First-principles data

According to G0W0@r2SCAN, with spin-orbit coupling where it matters, at 300 K, Ba3TiO5 (I4/mcm) has a conduction-band density of states mass from G₀W₀ of 1.28 m_0. At the G0W0@r2SCAN, with spin-orbit coupling where it matters, at 300 K level, In1 Sb1 Se3 (Pnma, #62) shows a conduction-band density of states mass from G₀W₀ of 0.78 m_0. According to G0W0@r2SCAN, with spin-orbit coupling where it matters, at 300 K, BaCaZr2O6 (Imm2) has a conduction-band density of states mass from G₀W₀ of 1.01 m_0. At the G0W0@r2SCAN, with spin-orbit coupling where it matters, at 300 K level, Ag2 Cd1 Se2 Si1 Te2 (C2, #5) shows a conduction-band density of states mass from G₀W₀ of 0.12 m_0.